Calculated properties

Compound; Space group; Case; Theory; Remark; Result
CuAuSn; I4/mmm; -; vdW-DF3-opt2; -; N(E) within ~0.2 eV of EF 0.302 states/eV per atom
CdO; Fm-3m; cell parameters taken from CaO; r²SCAN+rVV10; -; N(E) within ~0.2 eV of EF 0.107 states/eV per atom
YC; R-3m; -; LDA; -; "N(E) within ~0.2 eV of EF 0.530 states/eV per atom; ⟨vF⟩ 3.371 10⁵ m/s"
PdPtAgGa; I4/mmm; -; HISS; -; N(E) within ~0.2 eV of EF 0.205 states/eV per atom
NiAuSn4; P4/mmm; -; PBEsol; -; "N(E) within ~0.2 eV of EF 0.405 states/eV per atom; Hill-averaged shear modulus GH 12.98 GPa; E_Hill 37.05 GPa; second-order elastic constant C11 108.3 GPa; second-order elastic constant C12 77.97 GPa; second-order elastic constant C13 67.95 GPa"
Ti₂RuNiAl₂; P-6m2; -; r2SCAN; -; "N(E) within ~0.2 eV of EF 0.700 states/eV per atom; isotropically averaged Drude plasma energy 3.834 eV; Drude ħω_p (ab-plane component) 3.629 eV; Drude plasma energy ħω_p along the c axis 4.213 eV; direction-averaged ρλ 12.16 10⁻¹⁶ Ω m²; bulk resistivity × MFP, basal plane 13.45 10⁻¹⁶ Ω m²"
Y₂RuZn₂; I4/mmm; cell parameters taken from Sc₂RuZn₂; LDA (VWN); -; N(E) within ~0.2 eV of EF 0.422 states/eV per atom
LaAu₂Zn₂; I4/mmm; [001] axis strained by +1.5%, remaining dimensions unchanged; r2SCAN; -; N(E) within ~0.2 eV of EF 0.568 states/eV per atom
NiW₃B₄; Cm; strained +3.6% in shear between [100] and [010]; r²SCAN+rVV10; -; "N(E) within ~0.2 eV of EF 0.343 states/eV per atom; elastic strain energy 7.949 meV/atom; σ_shear 7.159 GPa"
Rh₃Sn; Pm-3m; -; WC; -; "N(E) within ~0.2 eV of EF 1.097 states/eV per atom; ⟨vF⟩ 3.137 10⁵ m/s; energy relative to the P63/mmc phase 22.57 meV/atom"
BaMgIn₃; I-4m2; +1% (001) biaxial strain, out-of-plane dimension fixed; HSE06; -; "N(E) within ~0.2 eV of EF 0.279 states/eV per atom; elastic strain energy 1.673 meV/atom; average in-plane stress (σxx + σyy)/2 (tensile > 0) 0.837 GPa"
Ti₃Pd; Pm-3n; -; LDA; -; N(E) within ~0.2 eV of EF 1.283 states/eV per atom
rock salt ZrC; Fm-3m; -2% axial strain in the [111] direction; rSCAN; -; "N(E) within ~0.2 eV of EF 0.134 states/eV per atom; elastic strain energy 6.645 meV/atom; uniaxial stress (tension positive) -8.099 GPa"
β-ZrSi; Cmcm; +3% biaxial strain in the (010) plane, other dimensions held; r2SCAN; -; "N(E) within ~0.2 eV of EF 0.311 states/eV per atom; elastic strain energy 33.28 meV/atom; average in-plane stress (σxx + σyy)/2 (tensile > 0) 9.331 GPa"
TaMoIr₂; Cmmm; -; HSE06; -; "N(E) within ~0.2 eV of EF 0.538 states/eV per atom; ⟨vF⟩ 7.048 10⁵ m/s"
TiZn₂Si; P4/mmm; +2% (001) biaxial strain; r2SCAN; -; "N(E) within ~0.2 eV of EF 0.282 states/eV per atom; ⟨vF⟩ 6.599 10⁵ m/s; elastic strain energy 9.441 meV/atom; average in-plane stress (σxx + σyy)/2 (tensile > 0) 5.087 GPa"
Rh₄ZnGe₂; P4/mmm; -; vdW-DF3-opt2; -; N(E) within ~0.2 eV of EF 0.327 states/eV per atom
Ni₃Ga₂Al; P-3m1; -; LDA; -; N(E) within ~0.2 eV of EF 0.412 states/eV per atom
InB₃N₂Sb₂; P-4m2; -; r2SCAN; -; N(E) within ~0.2 eV of EF 0.144 states/eV per atom
ZrRu₂Si₂; I4/mmm; -; OFR2; -; N(E) within ~0.2 eV of EF 0.379 states/eV per atom
Be2Ta; P6/mmm; -; r2SCAN; -; "N(E) within ~0.2 eV of EF 0.293 states/eV per atom; ⟨vF⟩ 5.891 10⁵ m/s; isotropically averaged Drude plasma energy 5.088 eV; Drude ħω_p (ab-plane component) 3.708 eV; Drude plasma energy ħω_p along the c axis 7.083 eV; direction-averaged ρλ 12.05 10⁻¹⁶ Ω m²"
CaPd2PSb; I4mm; -; r2SCAN; -; "N(E) within ~0.2 eV of EF 0.358 states/eV per atom; isotropically averaged Drude plasma energy 4.817 eV; Drude ħω_p (ab-plane component) 4.401 eV; Drude plasma energy ħω_p along the c axis 5.556 eV; direction-averaged ρλ 15.20 10⁻¹⁶ Ω m²; bulk resistivity × MFP, basal plane 17.61 10⁻¹⁶ Ω m²"
TiNiSi4; R-3m; -0.75% uniaxial strain along [11-20]; HSE06; -; "N(E) within ~0.2 eV of EF 0.262 states/eV per atom; elastic strain energy 0.382 meV/atom; uniaxial stress (tension positive) -1.169 GPa"
Ni₂AuIn; P4/mmm; -; r2SCAN; doubtful: the average over energy may be far from the value at the Fermi level itself, and can even change the other way; N(E) within ~0.2 eV of EF 0.306 states/eV per atom